- BaLaCuTeS2 in Cmcm, valence-band holes: r2SCAN + SOC (remark: The undoped crystal's own electrons and holes change the coefficient by 10 μV/K or more up to 10¹⁸ per cm³ at 900 K, and the second set's often at heavier doping and lower temperature too. Those values hang on the gap, and on giving electrons and holes the same relaxation time. r2SCAN usually makes a gap too narrow. HSE06 gives these bands a gap of 1.60 eV) S (900 K, doping 1e+18 cm⁻³) 646 μV K⁻¹, S (900 K, doping 1e+19 cm⁻³) 465 μV K⁻¹, S (900 K, doping 1e+20 cm⁻³) 269 μV K⁻¹, S (900 K, doping 1e+21 cm⁻³) 97 μV K⁻¹
- Lu2CAt2 in P-3m1, for T = 600 K: r2SCAN+rVV10 intragrain lattice thermal conductivity along a for a grain size of 100 nm 1.9 W/(m K), lattice contribution to the thermal conductivity along b within one grain of size 100 nm 1.9 W/(m K), grain-interior phonon thermal conductivity parallel to c at 100 nm grain size 0.25 W/(m K)